Calculated properties

* cubic Zn2AuTi in Fm-3m, cubic: rSCAN volume 15.1 Å3/atom
* triclinic GaAl3Ba2O8 in P1, triclinic: DFT-PBEsol (remark: doubtful: the cell and its end members may not have kept one structure) BaAl2O4–BaGa2O4 mixing energy (C2 endmembers as reference) 3.772 meV atom⁻¹
* monoclinic Ca2Ge4AsP3 in Pm, monoclinic: DFT (LDA) volume 20.1 Å3/atom
* orthorhombic BaSbAs in Amm2, orthorhombic, at p = 4.5 GPa: HSEsol volume 28.4 Å3/atom
* orthorhombic V3HfO8 in Immm, orthorhombic: AM05 magnetization M 0.25 μ_B/atom
* rhombohedral Sn7Si in R3m, rhombohedral: GFN1-xTB (tight binding) frequency of the lowest Γ-point optical mode (negative values denote imaginary frequencies) 21.50 cm⁻¹
* orthorhombic HfCdCu2S2Se2 in Fmm2, orthorhombic: hybrid DFT (HSE06) calculated electronic band gap 2.16 eV
* rhombohedral Au3PtCa2 in R-3m, rhombohedral: PET-OMat-S (machine-learned potential) volume 20.9 Å3/atom